Simulation summary

Calculations on GeGa$_2$O$_4$ (Ama2, no. 40) (-2% isotropic strain within the (010) plane) with MACE-MPA-0 (machine-learned potential) yield a volume of 15.1 Å³/atom.

With rev-vdW-DF2, we obtain for ZnGeS2 (R3m) a volume of 21.0 Å³/atom.